Calculated properties

Formula  System  Functional  Remark  Decadic logarithm of the uptake rate ratio r(W(110))/r(SiO2) at 150 °C  Decadic logarithm of the uptake rate ratio r(W(110))/r(SiO2) at 250 °C  Decadic logarithm of the uptake rate ratio r(W(110))/r(SiO2) at 350 °C
bare W(110) versus amorphous SiO2 with 4.1 OH per nm²  initial uptake of AlCl3 with no inhibitor, precursor at 10 Pa  transition-state theory on rev-vdW-DF2//r2SCAN+rVV10 (no better than guessing on published processes)  this method missed its lab check on sticking probabilities; first steps on ideal surfaces, not a film's selectivity; one patch of a glass that a learned potential made; the reference surface relaxed to a lower form; the slab has a lower form; this approach missed its lab check on selectivity; uptake on SiO2 may be too high; uptake on W(110) may be too high  0.0  0.0  0.0